compound  space group  system  method  remark  result
beta-Ga2Se3  -  (010)-oriented surface, atoms: as cut  r²SCAN+rVV10  -  semi-local DFT ionization potential (IP) 5.49 eV; electron affinity (semilocal DFT) 4.05 eV
La2Ir3Al5  Ibam  (010) surface  RPBE  on (010), with the saddle 0.04 eV below the gas  activation barrier Ea for dissociating gaseous H2O on the surface, calculated with the RPBE functional 0.00 eV
Ti4TaN4  I4/m  interstitial O  DFT-r2SCAN  -  binding energy of an extra oxygen atom to the host lattice 3.75 eV; relaxation volume of one O interstitial 1.4 Å³; change in total magnetic moment of the cell on adding one O atom 0.00 μ_B
CaIrBe  P4/nmm  -  r²SCAN+rVV10  -  formation energy from the elements -0.5 eV per atom
monoclinic K2NaFeO3  C2/m  (110)-oriented surface  DFT-r2SCAN  -  surface energy 0.5 J m-2
orthorhombic Pb2ZrSe4  Pbam  -  r²SCAN+rVV10  -  magnetic moment 0.0 Bohr magnetons per atom
tetragonal Ta4NiAl  P4/mcc  (310)-oriented surface, no spin  DFT-r2SCAN  -  surface energy 2.9 J m-2
tetragonal Te5O4F22  I41/a  -  r²SCAN+rVV10  -  magnetic moment 0.0 Bohr magnetons per atom
La7ScTi8Sb8O48  P312  -  DFT-r2SCAN  -  cell volume per atom 13 Å^3/atom
hexagonal Ti3GeN2  P63/mmc  temperature: 300  PET-MAD, anharmonic (SCPH), on a structure that the potential relaxed and DFT didn't  -  lowest static mode wavenumber in the superlattice at 300 K from SCPH using a machine-learned force field 45 cm-1; lowest static phonon frequency among unit-cell-doubling modes at 300 K from SCPH using a machine-learning interatomic potential 45 cm-1; SCPH anharmonicity parameter σ at T = 300 K with quantum nuclear motion, using a machine-learning interatomic potential 0.18; F_vib(300 K, SCPH, MLIP) 34.4 meV per atom; lowest temperature of dynamical stability from SCPH with an MLIP 0.0 K; degree of anharmonicity σ at 300 K from SCPH with a machine-learning interatomic potential, neglecting zero-point vibrations 0.17
tetragonal Er4ZnIn3  P4/mmm  -  r²SCAN+rVV10  4f levels left out  computed band gap 0.0 eV
tetragonal TlIn3Se4  I422  -  DFT-r2SCAN  -  cell volume per atom 29 Å^3/atom
monoclinic Cr5Te4Se4  C2/m  -  DFT-r2SCAN  -  formation energy from the elements -0.6 eV per atom
monoclinic ScMoO2  C2/c  (10-1)-oriented surface  r²SCAN+U  -  adsorption energy of atomic hydrogen on a surface anion 0.49 eV
half-Heusler MnNiSb  F-43m  (110) surface  DFT-r2SCAN  -  E_ads(S) from r2SCAN -1.74 eV
orthorhombic PrRhIn2  Cmcm  (010)-oriented surface  DFT-r2SCAN  -  surface energy 0.9 J m-2
monoclinic YTa(PO4)2(SO4)  Cc  -  DFT-HSE06  -  computed band gap 4.8 eV
orthorhombic Ba5In2Bi6  Pbam  (130)-oriented surface  r²SCAN+rVV10  -  surface energy 0.6 J m-2
HfTaN2  Pbcm  -  DFT-PBEsol  -  density 14.77 g/cm³; formation energy ΔEcp relative to the most competing phases 78 meV per atom; density of states at the Fermi energy 0.30 per eV per atom
NiSi64  R-3m  interstitial H  the study of a defect (r²SCAN, against HSE06's band edges)  -  defect formation energy at mid-gap under the most favorable growth conditions 1.71 eV
Hf2Zr2N3  C2/m  dilute Ge solute  DFT-r2SCAN  -  E_sol(Ge) 1.57 eV; ΔH_sol(Ge) at saturation 3.75 eV; Ge solute misfit volume ΔV 15.9 Å³
hexagonal YGaO3  P63cm  -  DFT-HSE06  -  cell volume per atom 12 Å^3/atom
monoclinic K2Co3V2O8(OH)2  C2/m  -  r²SCAN+U  -  formation energy from the elements -1.9 eV per atom
tetragonal TiSnO4  P-421m  no spin  DFT-HSE06  -  computed minimum direct energy gap 3.68 eV; density 5.72 g/cm³
orthorhombic NaTaO3  Pnma  -  DFT-r2SCAN  -  modulus of elasticity in shear 61 GPa; modulus of elasticity in tension 149 GPa
monoclinic Rh2Zr4Te13  C2/m  -  r²SCAN+rVV10  -  modulus of elasticity in shear 13 GPa; modulus of elasticity in tension 33 GPa
ErAuAl4Si2  R-3m  -  DFT-r2SCAN  4f levels left out  computed band gap 0.0 eV
rhombohedral MnFe6Co  R-3m  -  DFT-r2SCAN  -  modulus of elasticity in shear 91 GPa; modulus of elasticity in tension 231 GPa
orthorhombic Sc3InO2  Pmmn  -  r²SCAN+rVV10  -  formation energy from the elements -2.3 eV per atom
tetragonal Ca2Pd2Pt2P3  I-4m2  (114)-oriented surface  the study of adsorption in HSE06+D4 (starting from r²SCAN's structures)  -  HSE06-D4 adsorption energy of OH -0.49 eV; ΔE_O* (HSE06+D4) -0.25 eV; E_ads(O) − E_ads(OH) (HSE06+D4) 0.24 eV
Rb6SBr4  R-3c  -  r²SCAN+rVV10  -  formation energy from the elements -1.7 eV per atom
Sc3Te4  I4/mmm  -  DFT-r2SCAN  -  bulk modulus B 56 GPa